## tetragonal La2MgMnC [P4/mmm, tetragonal]
r2SCAN + SOC results
magnetic anisotropy constant K: 0.047 MJ/m³
magnetic anisotropy energy (MAE): 0.035 meV per magnetic atom